Computed values

interstitial Ag near the interface of amorphous HfO2 on amorphous InGaZn4O7, 3.7 Å into the amorphous InGaZn4O7 from interface 2, bonded to 4 O at charge +5, bonded to 3 O + 3 Zn at charge +1 by HSE06 (remark: one site in one model; a metastable level; the glass itself may hold the carrier; includes a wider rearrangement of the stack; the defect moves or rebonds away from this site; its depth differs with its charge) → ε(+2/+1) − E_VBM, a-InGaZn4O7 0.71 eV, E_c − E(+2/+1), amorphous InGaZn4O7 1.76 eV, ε(+2/+1) − E_VBM, a-HfO2 0.74 eV, E_c − E(+2/+1), amorphous HfO2 4.81 eV